First-principles data

Calculations on rock-salt SrO (Fm-3m) (-0.5% uniaxial strain along [110]) with DFT-PBEsol yield a lowest optical phonon at the zone centre (negative if imaginary) of 201.3 cm⁻¹. With MACE-MPA-0 (machine-learned potential), we obtain for AlVW (P3m1) an elastic constant C44 of 59.57 GPa, a Poisson's ratio (Hill average) of 0.341, a longitudinal speed of sound in a polycrystal of 5.705 km/s, a transverse speed of sound in a polycrystal of 2.801 km/s and an elastic Debye temperature of 382.4 K. With AM05, we obtain for SrPbBr2Cl2 (P-4m2) an energy of formation of -1.66 eV/atom. Calculations on YZr2N3 (I4/mmm) with r2SCAN+SOC yield an energy of formation of -1.93 eV/atom.